Calculations on a N–N defect pair (N_O–N_O) in polar orthorhombic HfO2 (space group Pca2_1, no. 29) (charge +3, spin 1/2, on the O site with 3 Hf at a mean 2.10 Å and the O site with 4 Hf at a mean 2.18 Å, about C1 symmetry, nucleus: O with 3 Hf at 1.96 to 2.12 Å, 3.06 Å from the atom with the most spin) with r2SCAN on HSE06 geometries (remark: the electron may be partly the host's own; the sign means little, as η is near 1) yield a quadrupole coupling eQVzz/h of ¹⁷O of -1.21 MHz.
With r2SCAN on HSE06 geometries, we obtain for Hf on Zr's site next to Ti on Zr's site in monoclinic ZrO2 (space group P21/c) (charge -1, spin 1/2, about C1 symmetry, nucleus: O with 1 Hf at 2.12 Å, 1 Ti at 2.18 Å and 2 Zr at 2.23 Å, 2.18 Å from the atom with the most spin) a quadrupole coupling eQVzz/h of ¹⁷O of 0.73 MHz and a net spin on the atom (in its Voronoi cell) of 0.016 electrons.
Calculations on a N–Ti defect pair (N_O–Ti_Mg) in cubic Mg1 O1 (space group Fm-3m, no. 225) (charge +2, spin 1/2, about C2v symmetry, nucleus: O with 6 Mg at 2.05 to 2.11 Å, 3.05 Å from the atom with the most spin, mean of 4 alike) with r2SCAN on HSE06 geometries yield a quadrupole coupling eQVzz/h of ¹⁷O of 0.19 MHz and a net spin on the atom (in its Voronoi cell) of 0.008 electrons.
With HSE06, we obtain for Au at the Al position in corundum (Al2O3) (charge -1, spin 1/2, about C1 symmetry, nucleus: O with 3 Al at 1.80 to 1.94 Å and 1 Au at 2.05 Å, 2.05 Å from the atom with the most spin) (remark: the sign means little, as η is near 1) a quadrupole coupling eQVzz/h of ¹⁷O of 2.76 MHz and a field-gradient asymmetry η of 0.96.
With r2SCAN on HSE06 geometries, we obtain for a Si–O defect pair (Si_Hf–O_i) in ordered Hf0.5Zr0.5O2 (space group Pc, no. 7) (polar orthorhombic phase, Hf and Zr in alternate (001) planes, charge -1, spin 1/2, about C1 symmetry, nucleus: O with 1 Si at 1.75 Å, 1 O at 1.98 Å and 2 Zr at 2.14 to 2.29 Å, part of the defect and with the most spin) (remark: this charge is never the stable one; the sign means little, as η is near 1) a quadrupole coupling eQVzz/h of ¹⁷O of -5.28 MHz.